Simulation summary

formula	symmetry	theory	average DOS within approximately ±0.2 eV of the Fermi level [states/eV per atom]
cubic perovskite BaNbO3	Pm-3m	PBEsol+SOC	0.247